DFT results

Within SevenNet-l3i5 (machine-learned potential), InAlPAs in R3m (-0.5% biaxial strain in the (0001) plane) (remark: without LO-TO splitting) is found to have a highest optical phonon frequency at Γ of 364 cm-1. Within r2SCAN, SrZnSn₂O₆ in P4/mmm, No. 123 (remark: without LO-TO splitting) is found to have a highest optical phonon frequency at Γ of 863 cm-1. Al3As2Sb in P3m1 was studied in PBEsol (remark: without LO-TO splitting), where its highest optical phonon frequency at Γ equals 367 cm-1. B₃N₂P in Imm2, No. 44 was studied in GFN1-xTB (tight binding) (remark: without LO-TO splitting), where its highest optical phonon frequency at Γ equals 982 cm-1. Within PBE+D3(BJ), HfZrF₈ in C222, No. 21 (remark: without LO-TO splitting) is found to have a highest optical phonon frequency at Γ of 544 cm-1. A 2D sheet of MoSTe (-1% equibiaxial in-plane strain) was studied in PBE (remark: without LO-TO splitting), where its highest optical phonon frequency at Γ equals 407 cm-1. Within GFN1-xTB (tight binding), Ru (-0.8% biaxial strain parallel to (101̄0)) (remark: without LO-TO splitting) is found to have a highest optical phonon frequency at Γ of 217 cm-1. Within PET-MAD-S 1.6 (machine-learned potential), InSi₂VO₈ in I4̄m2, No. 119 (remark: without LO-TO splitting) is found to have a highest optical phonon frequency at Γ of 1074 cm-1.